## CdCu2O4 [I41/a], -1.5% biaxial strain parallel to (001)
SCAN0 results
calculated smallest direct gap: 2.689 eV

## CuPN2 [I-42d], +1.6% biaxial strain in the (100) plane, other dimensions held
DFT-PBEsol results
calculated smallest direct gap: 1.992 eV

## Ca3Ga3Si2SbO14 [P321], +1.5% biaxial strain in the (0001) plane
DFT-HSE06 results
calculated smallest direct gap: 5.525 eV
m_h* (harmonic average over directions): 3.476 m_e
strain-induced change in total energy: 3.090 meV per atom
average in-plane stress (tensile positive): 2.652 GPa

## CdHg3Te7Zn3 [R3m]
BLYP+D3(BJ) results
remark: doubtful: the gap is so narrow that the bands may be crossed or inverted
calculated smallest direct gap: 0.031 eV

## Na3GaI4 [I4/mmm], -1.5% uniaxial strain along [110]
DFT (LDA) results
calculated smallest direct gap: 2.004 eV

## CO2-III [Cmce], -2.4% axial strain in the [100] direction
rev-vdW-DF2 results
calculated smallest direct gap: 6.919 eV

## Be3MgS3Se [Pmm2]
WC results
calculated smallest direct gap: 3.058 eV

## CSe2 [Pa-3], at a pressure of 1.5 GPa
DFT-HSE06 results
calculated smallest direct gap: 3.007 eV
m_h* (harmonic average over directions): 0.862 m_e